DFT results

1. HgCu4 in I4/m, +2% uniaxial strain along [110]: optB88-vdW density of states N(E) averaged over approximately EF ± 0.2 eV 0.273 states/eV per atom
2. AgNi4Zn5 in P4/mmm: HISS density of states N(E) averaged over approximately EF ± 0.2 eV 0.227 states/eV per atom
3. BiSbSc2 in P6_3/mmc, +1% biaxial strain in the (0001) plane: r2SCAN density of states N(E) averaged over approximately EF ± 0.2 eV 0.185 states/eV per atom, total energy per atom referenced to zero strain 1.730 meV/atom, average in-plane stress (tensile positive) 1.044 GPa
4. Mg4ScSr in F-43m, +1.6% uniaxial strain along [110]: WC density of states N(E) averaged over approximately EF ± 0.2 eV 0.867 states/eV per atom, total energy per atom referenced to zero strain 1.274 meV/atom, axial stress under uniaxial loading (tensile positive) 0.897 GPa
5. ordered Ga2S2Te0.5Se0.5 in Imm2: PBEsol ε∞ (isotropic average) 6.168, Tr(κL)/3 at 300 K 2.720 W m⁻¹ K⁻¹, Tr(κL)/3 at 300 K with zero isotopic mass variance 2.751 W m⁻¹ K⁻¹, orientationally averaged refractive index in the long-wavelength limit 2.483
6. InN3ScY in P3m1, -1% biaxial strain in the (0001) plane: HSE06 calculated bandgap 2.11 eV
7. AgCdO3SV in P1, on the lattice of AgZnVSO3: HSE06 calculated bandgap 2.75 eV
8. Pb3Pt4SiTi4 in Amm2: PBEsol (remark: doubtful) ε∞ (isotropic average) 22.80, Tr(κL)/3 at 300 K 7.508 W m⁻¹ K⁻¹, Tr(κL)/3 at 300 K with zero isotopic mass variance 7.546 W m⁻¹ K⁻¹, orientationally averaged refractive index in the long-wavelength limit 4.775
9. AlNb2Ru3 in P4/mmm: HSE06 atomic volume 14.8 Å^3/atom
10. ordered In0.5Al0.5S in I2_12_12_1: HSE06 (remark: doubtful: it includes the strain energy of another functional's geometry) ΔHf -0.75 eV per atom
11. As4In2MgSn in I-42m, +1% biaxial strain in the (001) plane: HSE06 strain component in the direction normal to (001) -1.117 %
12. HgSiSr in P6_3/mmc: PET-MAD-S 1.6 (machine-learned potential) (remark: without LO-TO splitting) highest Γ-point phonon frequency 252 cm-1